Within DFT (r2SCAN), an O atom (bonded to 2 In and 2 Zn; to 2 In and 1 Zn without the defect; 3.39 Å from the defect) at interstitial H (charge -1; as a hydroxyl; nearest metals In at 2.6 Å, In at 2.6 Å, Ga at 2.7 Å, Ga at 2.8 Å and In at 2.8 Å) in low-density non-crystalline InGaZnO<sub>4</sub> (mass density 5.24 g/cm³) (remark: not checked against measurements; a learned potential made the glass; metals trap two of the electrons, and in HSE06 such forms are almost never as stable as charge +1; without the cell's charged background, about 0.2 eV higher per unit of positive charge; with the core hole its sign may differ) is found to have an O 1s binding energy shift without final-state effects, relative to the O average in the defect-free film of -0.17 eV and an initial-state chemical shift of the O 1s XPS binding energy from the same atom's defect-free value of -0.07 eV.